Calculated properties

Crystal, System, Functional, Remark, Result
yttrium-doped wurtzite Al₀.₇₅Sc₀.₂₅N (16.7% of cation sites), "film orientation (0001), +2% biaxial strain, Al₂₈Sc₁₂Y₈N₄₈ simulation cell, one quasi-random structure", PBEsol, not checked against measurements, lattice parameter a 3.425 Å; unit-cell parameter c 4.870 Å
substitutional Cl at the Al site of the Σ5 (310)[001] symmetric tilt grain boundary in CsCl-type IrAl, one impurity atom per 0.85 nm², RPBE, not checked against measurements, "ΔW_sep per solute atom (Rice-Wang), as-cleaved solute site, negative for embrittlement -3.13 eV"